In2IrO6 (space group P42/mnm), (101) surface, ending in InO over O, from the bulk band edges by r2SCAN meta-GGA → ionization potential (IP) 5.72 eV
Ca₃MgSi₂O₈(101) surface (space group P2₁/c, no. 14), top layer Ca, then Ca₂O₂, from the bulk band edges by HSE06 hybrid DFT → ionization potential (IP) 5.98 eV
CuInTe2 (space group I-42d), (110) surface, ending in Te over CuIn, from the bulk band edges by r2SCAN+rVV10 → ionization potential (IP) 4.77 eV
α-Y₂Si₂O₇(011̄) surface, top layer O, then YO, from the bulk band edges by HSE06 hybrid DFT → ionization potential (IP) 7.54 eV
Ca₂AlSbO₆(001) surface (space group P2₁/c, no. 14), top layer Ca₂O₂, then 2 O, from the bulk band edges by HSE06 hybrid DFT → ionization potential (IP) 5.54 eV
calcium titanium fluoride CaTiF₆ (space group Fm3̄m, no. 225), (111) slab, top layer half a layer of Ca, then 3 F, from the bulk band edges by r2SCAN meta-GGA → ionization potential (IP) 10.59 eV
BaSrSi (space group Pnma), (001) surface, ending in Ba over Si, from the bulk band edges by HSE06 hybrid DFT → ionization potential (IP) 2.05 eV
barium bismuth oxide Ba₅Bi₂O₁₀ (space group Cc, no. 9), (010) slab, top layer Ba₂O₂, then O, from the bulk band edges by HSE06 hybrid DFT → ionization potential (IP) 4.89 eV